Simulation summary

## Mo(110)-(2×1) with 0.5 ML of O in threefold hollow sites, O atom (bonded to C, and to Mo of the surface) of intact adsorbed tricarbonyl(2,3-dimethylbutadiene)ruthenium, coverage 0.89 per nm²
r2SCAN ΔSCF on r2SCAN+rVV10 geometries results
remark: its lab check passed, but had no case like this; at best metastable, as a reacted form is lower
E$_{B}$(O 1s) (E$_{F}$ = 0, calibrated to one experimental line): 530.72 eV

## bare Si(100), with buckled dimers (p(2×2)), Cl atom (bonded to Si; Cl-Si 2.26 Å) of intact adsorbed Si2Cl6, coverage 0.85 per nm²
r2SCAN ΔSCF on r2SCAN+rVV10 geometries results
remark: not checked against measurements; at best metastable, as a reacted form is lower
Cl 2p3/2 binding energy shift relative to Cl bonded to Si in gas-phase Si$_{2}$Cl$_{6}$: -3.32 eV
initial-state component of the Cl 2p3/2 binding energy shift with respect to Cl bound to Si in gaseous Si$_{2}$Cl$_{6}$: -1.15 eV
screening contribution to the Cl 2p3/2 binding energy shift with respect to Cl bound to Si in gaseous Si$_{2}$Cl$_{6}$: -2.17 eV

## OH-terminated amorphous InGaZnO$_{4}$ (6.9 OH nm⁻²), surface O atom (bonded to Zn and Ga, and to Si of the adsorbate; 0.5 Å below the adsorbate-free surface's top heavy atom) beside reacted trisilylamine (split into H8NSi3 (on O) and H (on Ga)), coverage 0.86 per nm²
PBEsol ΔSCF on r2SCAN+rVV10 geometries results
remark: its lab check passed, but had no case like this; one small patch, and a learned potential made the glass; the surface is metastable, as it has a lower form; other products may be lower
E$_{B}$(O 1s) (adsorbate-free surface E$_{vac}$ = 0, calibrated to one experimental line): 536.13 eV
O 1s binding energy shift relative to the substrate peak: 1.48 eV

## α-cristobalite SiO2(101) with 4.9 single silanols per nm², band of the Si-O stretch of OH bonded to Si (mixed with the motion of the slab's own bonds; bend of OH bonded to Si; the higher in wavenumber of 2 such; one mode per cell), 1.6 nm² cell
r2SCAN+rVV10 results
average length of the bonds undergoing the stretching vibration: 1.629 angstrom
axial component of the bond's Cartesian interatomic force constant: 26.5 eV/Å²
contribution of the assigned motion to the band: 46 %

## ($\bar{1}$11) face of bare monoclinic HfO$_{2}$, ordered monolayer of the phosphonic acid C12H27O3P (R-PO(OH)2 → RPO3H* + H*, R = dodecyl, H* on a surface anion), 4.58 molecules per nm², 2 per cell
optB88-vdW on rev-vdW-DF2 geometries results
remark: not checked against measurements; a proton has passed between the heads, so the equation gives their average form
ΔE$_{rxn}$ per molecule (vs uncoated surface + gas, negative if favourable): -4.05 eV

## amorphous Si$_{3}$N$_{4}$ surface with 4.3 NH$_{2}$ nm⁻² and 4.3 NH nm⁻², reaction [C2H3O2]* + MoO2Cl2 → Cl* + [C2H3O2]MoO2Cl at a full inhibitor layer of acetic acid (bound by AcOH + NH2* → C2H3O2* + NH3; 4.3 per nm²), less one molecule per cell,, 1.16 nm² cell
r2SCAN+rVV10 results
remark: not checked against measurements; from a constrained structure, not a true saddle; its edge-sharing tetrahedra may be unusually reactive; one patch of a glass that a learned potential made; the slab has a lower form
energy of the transition state with respect to the separated reactants: 0.61 eV
activation barrier relative to the adsorbed state: 1.92 eV

## decomposition of surface-bound O$_{2}$ to 2 surface-bound oxygen atoms on the Ru(10$\bar{1}$5) facet
rev-vdW-DF2 results
remark: not checked against measurements
ΔE$_{rxn}$ (species adsorbed separately): -3.57 eV